Simulation summary

Formula	System	Theory	Remark	Harmonic wavenumber of the band's lowest mode [cm-1]	Harmonic wavenumber of the band's highest mode [cm-1]
α-cristobalite SiO2(101) with 4.9 single silanols per nm²	band of the antisymmetric deformation of CH3 bonded to Si (4 modes per cell) at the reacting site after the step O-H* + SiMe3(NC4H8) → O-SiMe2(NC4H8)* + CH4, 1.6 nm² cell	r²SCAN+rVV10	such values missed their lab check in r2SCAN+rVV10; the product may have lower forms	1435	1450
Si(100)-(2×1), with one H on each dimer atom	band of the umbrella of CH3 bonded to C (4 modes per cell) at the reacting site after the step Si-H* + Ir(acac)3 → Si-Ir(acac)2* + Hacac, 1.2 nm² cell	r²SCAN+rVV10	the product may have lower forms	1371	1377